1. GaN(0001), with NH2 on three in four of the top Ga atoms and NH3 on the rest, surface N atom (bonded to 3 H and Ga; donating 2 H bonds to N, donating an H bond to O; 0.1 Å below the adsorbate-free surface's top heavy atom) beside reacted HCOOH (split into CHO2 (with no bond to the surface) and H (on N)), coverage 0.95 per nm²: PBEsol ΔSCF on r²SCAN+rVV10 geometries (remark: its lab check passed, but had no case like this; the slab has an unscreened polarization field; the slab's own field lowers the top's lines by roughly 0.2 eV against the substrate's; other products may be lower) binding energy E<sub>b</sub> of the nitrogen 1s level with respect to the vacuum level of the surface without adsorbates (calibrated to one measured line) 403.12 eV, XPS chemical shift of N 1s from the substrate component 1.97 eV